Computed values

r2SCAN ΔSCF on r2SCAN+rVV10 geometries predicts that a C atom (in C6H18N3Zr; bonded to 3 H and N; one of 6 alike) of the adsorbed product of the step O-H* + Zr(NMe2)4 → O-Zr(NMe2)3* + HNMe2 on amorphous HfO2 with a surface OH density of 6.7 nm⁻² (adsorbed at a surface density of 0.84 × 10¹⁴ per cm²) (remark: its lab check passed, but had no case like this; one small patch, and a learned potential made the glass; the product may have lower forms) has a core-level C 1s binding energy (from the vacuum level of the adsorbate-free surface, calibrated to one measured line) of 289.64 eV.

PBEsol ΔSCF on r2SCAN+rVV10 geometries gives a C atom (in C2H4; bonded to 2 H and C, and to Si of the surface; one of 2 alike) of reacted C2H4 (inserted into a surface Si-Si bond) on silicon (100) surface (2×1) whose dimers each carry one hydrogen atom and one NH2 group, with all the groups on the same side of the row (adsorbed at a surface density of 0.85 × 10¹⁴ per cm²) (remark: other products may be lower) a core-level C 1s binding energy (from the vacuum level of the adsorbate-free surface, calibrated to one measured line) of 288.40 eV.

PBEsol ΔSCF on r2SCAN+rVV10 geometries gives a C atom (bonded to 3 H and C; one of 4 alike) of intact adsorbed Si(OEt)4 on amorphous Al2O3 with a surface OH density of 7.2 nm⁻² (adsorbed at a surface density of 0.45 × 10¹⁴ per cm²) (remark: its lab check passed, but had no case like this; one small patch, and a learned potential made the glass; the surface is metastable, as it has a lower form) a core-level C 1s binding energy (from the vacuum level of the adsorbate-free surface, calibrated to one measured line) of 290.46 eV.

r2SCAN ΔSCF on r2SCAN+rVV10 geometries predicts that a C atom (bonded to 2 H, N and C) of intact adsorbed (3-aminopropyl)triethoxysilane on Ru(0001), with a full layer of H in fcc hollows (coverage 0.63 per nm²) (remark: its lab check passed, but had no case like this; at best metastable, as a reacted form is lower) has a core-level C 1s binding energy (from the Fermi level, calibrated to one measured line) of 285.54 eV.

PBEsol ΔSCF on r2SCAN+rVV10 geometries predicts that a C atom (bonded to 2 H, C and S) of intact adsorbed BuSH on hydroxylated monoclinic ZrO2(-111), with 4.5 bridging OH per nm² (coverage 0.75 per nm²) (remark: its lab check passed, but had no case like this; at best metastable, as a reacted form is lower; a bond of the surface opens) has a core-level C 1s binding energy (from the vacuum level of the adsorbate-free surface, calibrated to one measured line) of 290.10 eV.

HSE06 ΔSCF on r2SCAN+rVV10 geometries gives a C atom (in C8H24GeO2SbSi2; bonded to 3 H and Si; one of 6 alike) of the adsorbed product of the step O-Ge(OMe)3* + Sb(SiMe3)3 → O-Ge(OMe)2(Sb(SiMe3)2)* + SiMe3(OMe) (earlier: Ge(OMe)4 binds at O-H and loses OMe as MeOH) on α-cristobalite SiO2(101) with 4.9 Q³ silanols/nm² (adsorbed at a surface density of 0.61 × 10¹⁴ per cm²) (remark: its lab check passed, but had no case like this; the product may have lower forms; less sure, as electrons probably drifted into a level that the hole pulls down) a core-level C 1s binding energy (from the vacuum level of the adsorbate-free surface, calibrated to one measured line) of 289.70 eV.

PBEsol ΔSCF on r2SCAN+rVV10 geometries gives a C atom (in CO; bonded to O, and to 3 Pt of the surface) of the adsorbed product of the step Ni(CO)4 → Ni(CO)3* + CO* on bare Pt(111) (coverage 0.94 per nm²) (remark: its lab check passed, but had no case like this; the program warned about the relaxation's electronic state; the product may have lower forms) a core-level C 1s binding energy (from the Fermi level, calibrated to one measured line) of 285.89 eV.

r2SCAN ΔSCF on r2SCAN+rVV10 geometries predicts that a C atom (bonded to 2 H, N and C; one of 6 alike) of intact adsorbed Ta(NtBu)(NEt2)3 on bare Ir(111) slab (adsorbed at a surface density of 0.63 × 10¹⁴ per cm²) (remark: its lab check passed, but had no case like this) has a core-level C 1s binding energy (from the Fermi level, calibrated to one measured line) of 284.86 eV.

PBEsol ΔSCF on r2SCAN+rVV10 geometries predicts that a C atom (in C4H9Si; bonded to 2 H and Si, and to Si of the surface; one of 3 alike) of reacted SiMe4 (split into C4H9Si (on Si) and 3 × H (on N)) on beta-Si3N4 (0001) (clean surface) (adsorbed at a surface density of 0.67 × 10¹⁴ per cm²) (remark: its lab check passed, but had no case like this; the surface is metastable, as it has a lower form; other products may be lower) has a core-level C 1s binding energy (from the vacuum level of the adsorbate-free surface, calibrated to one measured line) of 289.57 eV.

PBEsol ΔSCF on r2SCAN+rVV10 geometries predicts that a C atom (bonded to H, 2 C and Mg, and to Ta of the surface; C-C 1.42 to 1.43 Å, C-Mg 2.38 Å, C-surface Ta 2.81 Å) of intact adsorbed MgCp2 on distorted form of the adsorbate-free c-TaN(100) surface (adsorbed at a surface density of 0.65 × 10¹⁴ per cm²) (remark: its lab check passed, but had no case like this; the thin slab distorts; the surface is metastable, as it has a lower form; partly dissociated, with a bond stretched by over 18%; the slab is probably too thin, so it may be 0.4 eV off) has a core-level C 1s binding energy (from the Fermi level, calibrated to one measured line) of 285.09 eV.

PBEsol ΔSCF on r2SCAN+rVV10 geometries gives a C atom (in a molecule with no bond to the surface; bonded to O and Mo; one of 6 alike) of intact adsorbed Mo(CO)6 on amorphous InGaZnO4 with a surface OH density of 6.9 nm⁻² (adsorbed at a surface density of 0.86 × 10¹⁴ per cm²) (remark: its lab check passed, but had no case like this; one small patch, and a learned potential made the glass; the surface is metastable, as it has a lower form) a core-level C 1s binding energy (from the vacuum level of the adsorbate-free surface, calibrated to one measured line) of 292.15 eV.

PBEsol ΔSCF on r2SCAN+rVV10 geometries predicts that a C atom (bonded to H and 2 O) of intact adsorbed HCOOH on clean p(2×2)-reconstructed Si0.5Ge0.5(100) surface with asymmetric dimers (adsorbed at a surface density of 0.82 × 10¹⁴ per cm²) (remark: one random arrangement of the alloy; less sure, as electrons probably drifted into a level that the hole pulls down) has a core-level C 1s binding energy (from the vacuum level of the adsorbate-free surface, calibrated to one measured line) of 292.86 eV.